First-principles data

| compound | symmetry | system | functional | result | expt. |
|---|---|---|---|---|---|
| Sn₂Sb₂Te₅ | P-3m1, No. 164 | pair: Sb Sn | a learned potential | energy cost of the most favorable two-atom site exchange from a machine learning interatomic potential, in cells relaxed by that potential and not by DFT 0.13 eV; machine-learned potential energy difference, lowest competing ordering minus the given structure, in cells relaxed by that potential and not by DFT (smallest cells, or any size if clearly below that structure) 7 meV atom⁻¹ | - |
| Ce₆HoO₁₂ (21-31) surface | R-3, No. 148 | - | DFT-r2SCAN | E_surf 0.86 J/m^2 | - |
| Cd₂SnSe₄ | I-4, No. 82 | - | DFT-r2SCAN | high-frequency dielectric constant ε_∞ (r2SCAN) 7.04 | - |
| θ-Ni₂Si | P6₃/mmc, No. 194 | - | DFT-r2SCAN | E_form -0.47 eV/atom | Ni2Si (anti-PbCl2 type, low-temperature form, Pnma): formation enthalpy -132 kJ/mol (298 K) |